First-principles data

DFT (r2SCAN) run on SnGe6Se5Te2 (space group Imm2, no. 44) finished: atomic volume = 25.5 Å³/atom
DFT (r2SCAN) run on Pb2CN2Br2 (space group C2/m) finished: atomic volume = 23.4 Å³/atom
DFT (PBEsol) run on ordered Cs1.5Rb0.5CaH4 (space group Amm2, no. 38) finished: atomic volume = 21.9 Å³/atom
PET-OMat-S (machine-learned potential) run on MnFePd4Al8 (space group P2/m) finished: atomic volume = 15.1 Å³/atom
SevenNet-l3i5 (machine-learned potential) run on ScFe2SiC (space group Cmcm, no. 63) finished: atomic volume = 12.3 Å³/atom
Stillinger-Weber (force field) run on Cd3S2Te (space group Imm2, no. 44) finished: atomic volume = 27.6 Å³/atom
DFT (PBEsol) run on CsK2Au2 (space group Cmc21, no. 36) finished: atomic volume = 38.6 Å³/atom
TM run on MgCdTe2 (space group P4/mmm) finished: atomic volume = 26.5 Å³/atom